formula	case	theory	remark	log10 of the Eyring rate constant per bond (s⁻¹) at 80 °C and 1 M etchant
the aqueous cleavage of the Si-O bond of SiF3-OSiH3 (a cluster model of SiO2) by HF2⁻	6 further explicit waters, etchant at 1 mol/L, associative path	PBE0-D3(BJ)/SMD//B3LYP-D4	this method missed its lab check; the change with temperature is unreliable	6.1